Formula; Theory; Remark; Log10 of an upper bound on the high-pressure rate constant in s⁻¹ (200 °C); Log10 of an upper bound on the high-pressure rate constant in s⁻¹ (300 °C); Log10 of an upper bound on the high-pressure rate constant in s⁻¹ (400 °C)
the gas-phase reaction AlMe(NMe2)2 → AlMe(NMe2) + NMe2; a collision-limit estimate on ωB97M(2)//PBE0-D3(BJ); not checked against measurements; -23.1; -15.7; -10.5
gas-phase reaction Ge(C5Me5)2 → Ge(C5Me5) + C5Me5; a collision-limit estimate on ωB97M(2)//PBE0-D3(BJ); not checked against measurements; -7.1; -2.0; 1.5
gas-phase reaction ZrI3 → ZrI2 + I; a collision-limit estimate on ωB97M(2)//PBE0-D3(BJ); "not checked against measurements; a ground state's spin is unsure"; -23.0; -16.0; -11.1
gas-phase reaction WF5(NHtBu) → WF5 + NHtBu; a collision-limit estimate on PBE0-D3(BJ); not checked against measurements; -13.5; -7.5; -3.3